Simulation summary

CaFe₆O₁₀ (P1̄)
functional: r2SCAN+U
energy lowering from the most stable collinear to a non-collinear spin structure: 3.4 meV per magnetic atom
non-collinear energy gain ΔE at fixed cell and atomic positions: 4.2 meV per magnetic atom
E(trial's own order) − E(lowest order found, collinear or not): 6.3 meV per magnetic atom
energy of the FM state above the lowest magnetic order (collinear or noncollinear): 219 meV per magnetic atom

LaMn2Si2 (I4/mmm)
functional: r²SCAN
energy lowering from the most stable collinear to a non-collinear spin structure: 45.6 meV per magnetic atom
non-collinear energy gain ΔE at fixed cell and atomic positions: 39.4 meV per magnetic atom
energy gain of noncoplanar order over the lowest coplanar or collinear state: 0.0 meV per magnetic atom
E(trial's own order) − E(lowest order found, collinear or not): 45.6 meV per magnetic atom
relative spin angle θ for the closest neighbors that are not collinear: 110 degrees
net moment per magnetic atom from an unconstrained noncollinear calculation: 1.98 μ_B

Fe₃O₆Sc (Ia3̄)
functional: r2SCAN+U
energy lowering from the most stable collinear to a non-collinear spin structure: 9.9 meV per magnetic atom
non-collinear energy gain ΔE at fixed cell and atomic positions: 12.2 meV per magnetic atom
energy gain of noncoplanar order over the lowest coplanar or collinear state: 2.8 meV per magnetic atom
E(trial's own order) − E(lowest order found, collinear or not): 10.8 meV per magnetic atom
relative spin angle θ for the closest neighbors that are not collinear: 120 degrees
net moment per magnetic atom from an unconstrained noncollinear calculation: 0.00 μ_B

FeMoO₄ (I4₁md)
functional: r2SCAN+U
energy lowering from the most stable collinear to a non-collinear spin structure: 3.3 meV per magnetic atom
non-collinear energy gain ΔE at fixed cell and atomic positions: 4.0 meV per magnetic atom
energy gain of noncoplanar order over the lowest coplanar or collinear state: 0.0 meV per magnetic atom
E(trial's own order) − E(lowest order found, collinear or not): 5.7 meV per magnetic atom
relative spin angle θ for the closest neighbors that are not collinear: 48 degrees
net moment per magnetic atom from an unconstrained noncollinear calculation: 0.00 μ_B

Fe3AlO6 (Pna21)
functional: r2SCAN+U
energy lowering from the most stable collinear to a non-collinear spin structure: 6.3 meV per magnetic atom
non-collinear energy gain ΔE at fixed cell and atomic positions: 7.2 meV per magnetic atom
energy gain of noncoplanar order over the lowest coplanar or collinear state: 0.0 meV per magnetic atom
E(trial's own order) − E(lowest order found, collinear or not): 6.3 meV per magnetic atom
energy of the FM state above the lowest magnetic order (collinear or noncollinear): 212 meV per magnetic atom

CMn₄OsTcZn₂ (Pmmm)
functional: r²SCAN
energy lowering from the most stable collinear to a non-collinear spin structure: 0.0 meV per magnetic atom
non-collinear energy gain ΔE at fixed cell and atomic positions: 0.0 meV per magnetic atom
energy gain of noncoplanar order over the lowest coplanar or collinear state: 0.0 meV per magnetic atom
E(trial's own order) − E(lowest order found, collinear or not): 0.0 meV per magnetic atom
net moment per magnetic atom from an unconstrained noncollinear calculation: 3.07 μ_B
magnetization allowing for noncollinear spins: 1.24 T

Fe₃GaO₆ (Pna2₁)
functional: r2SCAN+U
energy lowering from the most stable collinear to a non-collinear spin structure: 5.8 meV per magnetic atom
non-collinear energy gain ΔE at fixed cell and atomic positions: 6.9 meV per magnetic atom
energy gain of noncoplanar order over the lowest coplanar or collinear state: 0.0 meV per magnetic atom
E(trial's own order) − E(lowest order found, collinear or not): 13.0 meV per magnetic atom
relative spin angle θ for the closest neighbors that are not collinear: 142 degrees
net moment per magnetic atom from an unconstrained noncollinear calculation: 0.50 μ_B

NiO₃Zn₂ (P3̄m1)
functional: r2SCAN+U
energy lowering from the most stable collinear to a non-collinear spin structure: 1.3 meV per magnetic atom
non-collinear energy gain ΔE at fixed cell and atomic positions: 1.2 meV per magnetic atom
energy gain of noncoplanar order over the lowest coplanar or collinear state: 0.0 meV per magnetic atom
E(trial's own order) − E(lowest order found, collinear or not): 1.3 meV per magnetic atom
relative spin angle θ for the closest neighbors that are not collinear: 60 degrees
net moment per magnetic atom from an unconstrained noncollinear calculation: 0.00 μ_B